Benchmark for Mg3Cr2Al18 (Fd-3m)

Density: calculated: DFT (r2SCAN) 2.94 g/cm³ | expt.: 2.8 g/cm³ (experimental, not X-ray); 2.86 g/cm³ (X-ray diffraction)